Computed values

We ran rev-vdW-DF2 on the reaction Al(N(CH3)2)(CH3)* → Al(CH3)* + N(CH3)2* on Al/Sc-terminated Al3Sc(111) (remark: this method missed its lab check; the saddle has no imaginary mode on a rigid slab) and found that its energy barrier for the surface reaction from the adsorbed initial state is 0.72 eV.

When scission of surface-bound CH2NH into surface-bound CH2 and NH on Mo(110) is calculated with rev-vdW-DF2 (remark: this method missed its lab check), the energy barrier for the surface reaction from the adsorbed initial state is 0.73 eV and the apparent activation barrier, referenced to the gas-phase reactant is -1.93 eV.

We ran optB88-vdW//rev-vdW-DF2 on the reaction CH3CH* → CH3C* + H* on Si-terminated TaSi2(10-12) (remark: the same calculation in rev-vdW-DF2 missed its lab check) and found that its energy barrier for the surface reaction from the adsorbed initial state is 0.50 eV.

We ran r2SCAN+rVV10//rev-vdW-DF2 on the step *Ru(acac)3 → *Ru(CH3C(O)CHC(CH2)O)(acac)2 + *H on the (10-11) facet of ruthenium (acac: acetylacetonate) (remark: the same calculation in rev-vdW-DF2 missed its lab check; close to its periodic image, so may depend on the cell's size; the barrier may be far too high, as the path may not begin at the reactant's lowest pose) and found that its energy barrier for the surface reaction from the adsorbed initial state is 0.60 eV.

When the reaction Ir(EtCp)(cod)* → Ir(cyclo[C(CHCH3)CHCHCHCH])(cod)* + H* on Si-terminated IrSi(011) (axes b < a < c) (cod: 1,5-cyclooctadiene) is calculated with r2SCAN+rVV10//rev-vdW-DF2 (remark: the same calculation in rev-vdW-DF2 missed its lab check; the barrier may be too low, as DFT didn't follow the whole path; the barrier may be far too high, as the path may not begin at the reactant's lowest pose), the energy barrier for the surface reaction from the adsorbed initial state is 1.06 eV and the apparent activation barrier, referenced to the gas-phase reactant is -0.59 eV.

When the reaction CH3O(a) → HCHO(a) + H(a) on δ-Ni2Si(100), Ni termination, b < a < c axis convention is calculated with rev-vdW-DF2 (remark: this method missed its lab check), the energy barrier for the surface reaction from the adsorbed initial state is 0.98 eV.

We ran r2SCAN+rVV10//rev-vdW-DF2 on the reaction SiCl* → Cl* + Si* on Si-terminated tetragonal MoSi2(112) precovered with 4.8 Si per nm² (1.24 nm² cell) (remark: the same calculation in rev-vdW-DF2 missed its lab check on clean surfaces' barriers; the barrier may be far too high, as the path may not begin at the reactant's lowest pose; the surface itself rearranges; a lower path, on which other bonds change too, may exist) and found that its energy barrier for the surface reaction from the adsorbed initial state is 1.23 eV.

We ran RPBE//rev-vdW-DF2 on the reaction CF3C(O)2CHC(CF3)O* → hfac* + O* on Ir(211) (hfac: hexafluoroacetylacetonate) and found that its energy barrier for the surface reaction from the adsorbed initial state is 1.06 eV.